When Ca$_2$Cu$_3$Mg (P6$_3$/mmc, #194) is calculated with DFT (r2SCAN), the average volume per atom is 19.4 Å³ per atom.
We ran r2SCAN+rVV10 on La4Pd3Bi8 (P-4m2) and found that its wavelength of the reflectance dip is 470 nm and its reflectivity at the bottom of the spectral dip is 40 %.
We ran DFT (r2SCAN) on Mg$_6$PdRh$_5$ (Cmmm, #65) and found that its average volume per atom is 14.9 Å³ per atom.
When Ba4EuPd3O12 (C2/m) is calculated with DFT (r2SCAN), the distance between the nearest palladium and oxygen atoms is 1.96 Å, the distance between the nearest europium and oxygen atoms is 2.19 Å and the distance between the nearest barium and oxygen atoms is 2.75 Å.